Calculated properties

Task: estimate the revPBE result for orthorhombic Ta2LiRbO6 (Amm2, orthorhombic).
Answer: me* 0.54 mₑ